Calculated properties

| compound | symmetry | functional | remark | result | experiment |
|---|---|---|---|---|---|
| YZrRu2 | P4/mmm | r2SCAN+rVV10 | - | cell volume per atom 18.2 Å^3/atom | - |
| spinel ZnSc2Se4 | - | r2SCAN+rVV10 | - | formation energy -1.63 eV per atom | - |
| Rb2Zn3GeAs4 | C222 | r2SCAN, for its lowest face | - | specific surface energy 0.27 J m⁻²; E_vac − E_VBM for this surface 1.65 eV | - |
| thorium digermanide | Cmmm | PBEsol | - | ρ 9.20 g/cm^3; energy relative to the most stable decomposition products -22 meV per atom; total DOS at the Fermi energy 0.36 per eV per atom | ThGe2 (phase not stated): density = 8.64 g/cm³ (theoretical) |
| K2Mn2C12O12·2H2O | P21/c | r2SCAN | - | largest local moment 4.16 Bohr magnetons; saturation magnetization 0.00 T; energy gain of the FM state over the most stable alternative spin configuration -4 meV per magnetic atom | - |
| MoAlGe | Fdd2 | r2SCAN | - | bulk modulus B 175 GPa | - |
| HgGa4As4Se(11-20) | R3m | r2SCAN | - | ionization energy 5.31 eV | - |
| LiCaMgSiN3 | C2/m | r2SCAN+rVV10 | - | magnetic moment 0.00 μB/atom | - |
| Ag16In15TaTe24Se8 | P1 | r2SCAN+rVV10 | the magnetic order is undecided | magnetic moment 0.03 μB/atom | - |
| NiVTe2 | Pmna | r2SCAN | - | cell volume per atom 23.1 Å^3/atom | - |
| BaRu6O12 | P4/n | r2SCAN | - | largest local moment 0.76 Bohr magnetons; saturation magnetization 0.00 T; spin polarization ratio at the Fermi energy (absolute value) 0.00 % | - |
| Co2MnAl | P4/mmm | r2SCAN | - | magnetic moment 0.00 μB/atom | Co2MnAl (Fm-3m): saturation moment per atom = 1.01 μB (bulk) |